Computed values

According to r2SCAN, As1 S3 Y4 (I4/mmm) has a ρ_ph(300 K) along the best-conducting direction (r2SCAN, SOC-corrected where applicable) of 21.02 micro-ohm cm.